DFT results

amorphous SiO2 with 4.1 OH per nm², etch step (*O)2Si(OH)2 + H2O(g) + H2O(g) → (*O)Si(OH)3 + *OH + H2O(g) (H2O breaking the Si-O back bond, with a second H2O as the proton's relay; once the site has reacted with 1 H2O), at the Si that starts bonded to O at 1.62, O at 1.63, O at 1.63 and O at 1.64 Å, whose 1.63 Å bond breaks, 1.45 nm² cell; transition-state theory on HSE06-D3(BJ)//r2SCAN+rVV10 with a CCSD(T) cluster correction (remark: r2SCAN+rVV10 missed its lab check on barriers; a higher saddle may lie on the way; one patch of a glass that a learned potential made; one site of one small amorphous model; the surface is metastable, as it has a lower form); log₁₀[k(25 °C)/s⁻¹] for reaction from the adsorbed complex: -12.4; log₁₀[k(250 °C)/s⁻¹] for reaction from the adsorbed complex: -2.5; log₁₀[k(600 °C)/s⁻¹] for reaction from the adsorbed complex: 2.6
Cl-passivated Si(001)-2×1, reaction GeCl2(g) + Cl* → GeCl3* (insertion in a surface bond) at a surface Ge atom next to Si, 2.36 nm² cell; transition-state theory on r2SCAN+rVV10 (remark: not checked against measurements); log10(kf/s⁻¹) at 800 °C starting from the adsorbed pre-reaction complex: 8.7; log10(kf/s⁻¹) at 1000 °C starting from the adsorbed pre-reaction complex: 9.2